DFT results

Cd2Zn3S5 (Cm), neutral S vacancy (site 2 of 5), 30-atom cell, from the pure elements by r2SCAN+D4 => defect formation enthalpy ΔH_f 3.80 eV
tetragonal CuIr2Sc3 (P4/mmm), neutral antisite iridium on the scandium sublattice (14-fold site), supercell size: 24 atoms, reference: pure elements by PET-OMAD-S (machine-learned potential) => defect formation enthalpy ΔH_f 1.60 eV
Zn2CdTe3 (Cmc21), neutral Zn vacancy, 36-atom cell, from the pure elements by PET-OMat-S (machine-learned potential) => defect formation enthalpy ΔH_f 2.00 eV
triclinic Ga3PdSr3 (P-1), neutral vacant gallium site (next to 1 Ga and 1 Pd), supercell size: 28 atoms, reference: pure elements by hybrid DFT (HSE06) (remark: doubtful: it includes the strain energy of another functional's geometry) => defect formation enthalpy ΔH_f 0.98 eV